DFT results

Fe2Al3 [I4/mmm] by r²SCAN -> ħω_p (intraband, unscreened) 2.93 eV, position of the lowest plasmon resonance 19.98 eV, solar absorptance at zero transmittance 53 %, visible light transmittance of a 10 nm film 28 %, average interband ε₂ between 800 and 2500 nm 17
AlCrFeW [F$\bar{4}$3m] by r²SCAN -> ħω_p (intraband, unscreened) 2.46 eV, position of the lowest plasmon resonance 22.33 eV, solar absorptance at zero transmittance 44 %, visible light transmittance of a 10 nm film 14 %, average interband ε₂ between 800 and 2500 nm 32
Al$_3$Ir$_2$Sr [Cmcm] by r²SCAN -> ħω_p (intraband, unscreened) 3.45 eV, minimum unscreened ħω_p over polarizations 3.32 eV, position of the lowest plasmon resonance 16.00 eV, −ε′/ε″ (633 nm) 0.69, solar absorptance at zero transmittance 42 %, visible light transmittance of a 10 nm film 45 %
HfPt$_5$Zn$_2$ [I4/mmm] by r²SCAN -> ħω_p (intraband, unscreened) 4.18 eV, minimum unscreened ħω_p over polarizations 3.99 eV, position of the lowest plasmon resonance 13.21 eV, solar absorptance at zero transmittance 46 %, visible light transmittance of a 10 nm film 17 %, width of the hyperbolic frequency range 0.00 eV
Ge$_2$SbTe$_4$ [C2/m] by r2SCAN+rVV10 -> ħω_p (intraband, unscreened) 3.02 eV, minimum unscreened ħω_p over polarizations 2.72 eV, position of the lowest plasmon resonance 16.40 eV, solar absorptance at zero transmittance 45 %, visible light transmittance of a 10 nm film 13 %, width of the hyperbolic frequency range 0.00 eV
In$_7$Sr [Fm$\bar{3}$m] by r²SCAN -> ħω_p (intraband, unscreened) 7.02 eV, position of the lowest plasmon resonance 11.13 eV, −ε′/ε″ (633 nm) 2.2, solar absorptance at zero transmittance 14 %, visible light transmittance of a 10 nm film 20 %, average interband ε₂ between 800 and 2500 nm 69
AgZr$_2$ [Cmcm] by r²SCAN -> ħω_p (intraband, unscreened) 3.56 eV, minimum unscreened ħω_p over polarizations 3.20 eV, position of the lowest plasmon resonance 12.84 eV, −ε′/ε″ (633 nm) 0.28, solar absorptance at zero transmittance 38 %, visible light transmittance of a 10 nm film 23 %
As$_3$CuGe$_2$ [Imm2] by r²SCAN -> ħω_p (intraband, unscreened) 1.88 eV, minimum unscreened ħω_p over polarizations 1.00 eV, position of the lowest plasmon resonance 17.46 eV, solar absorptance at zero transmittance 58 %, visible light transmittance of a 10 nm film 31 %, width of the hyperbolic frequency range 0.12 eV
AgAuTa [P4/nmm] by r²SCAN -> ħω_p (intraband, unscreened) 5.63 eV, minimum unscreened ħω_p over polarizations 3.80 eV, −ε′/ε″ (633 nm) 0.56, solar absorptance at zero transmittance 33 %, visible light transmittance of a 10 nm film 24 %, width of the hyperbolic frequency range 0.00 eV
GaPdTm [Pnma] by r²SCAN -> ħω_p (intraband, unscreened) 4.24 eV, minimum unscreened ħω_p over polarizations 3.34 eV, position of the lowest plasmon resonance 13.95 eV, −ε′/ε″ (633 nm) 0.42, solar absorptance at zero transmittance 38 %, visible light transmittance of a 10 nm film 35 %
C$_2$NS$_2$Sc$_6$ [C2/m] by r²SCAN -> ħω_p (intraband, unscreened) 2.67 eV, minimum unscreened ħω_p over polarizations 2.25 eV, position of the lowest plasmon resonance 12.51 eV, solar absorptance at zero transmittance 64 %, visible light transmittance of a 10 nm film 41 %, width of the hyperbolic frequency range 0.00 eV
P$_3$S$_4$SeY$_8$ [R$\bar{3}$m] by r²SCAN -> ħω_p (intraband, unscreened) 4.34 eV, minimum unscreened ħω_p over polarizations 4.28 eV, position of the lowest plasmon resonance 2.08 eV, above-plasmon transparency window width 0.26 eV, −ε′/ε″ (633 nm) 1.0, solar absorptance at zero transmittance 42 %
Ti2SiAs3 [P-4m2] by r²SCAN -> ħω_p (intraband, unscreened) 3.51 eV, minimum unscreened ħω_p over polarizations 1.74 eV, position of the lowest plasmon resonance 19.61 eV, solar absorptance at zero transmittance 47 %, visible light transmittance of a 10 nm film 14 %, width of the hyperbolic frequency range 0.00 eV
RhV [Cmmm] by r²SCAN -> ħω_p (intraband, unscreened) 3.53 eV, minimum unscreened ħω_p over polarizations 2.99 eV, position of the lowest plasmon resonance 10.65 eV, solar absorptance at zero transmittance 37 %, visible light transmittance of a 10 nm film 11 %, width of the hyperbolic frequency range 0.00 eV
AlPt$_5$Ti$_4$ [P4/mmm] by r²SCAN -> ħω_p (intraband, unscreened) 4.09 eV, minimum unscreened ħω_p over polarizations 1.06 eV, position of the lowest plasmon resonance 12.03 eV, −ε′/ε″ (633 nm) 0.01, solar absorptance at zero transmittance 40 %, visible light transmittance of a 10 nm film 23 %
Li2CaMg10 [Fmmm] by r²SCAN -> ħω_p (intraband, unscreened) 5.06 eV, minimum unscreened ħω_p over polarizations 4.77 eV, position of the lowest plasmon resonance 10.28 eV, −ε′/ε″ (633 nm) 1.7, solar absorptance at zero transmittance 17 %, visible light transmittance of a 10 nm film 29 %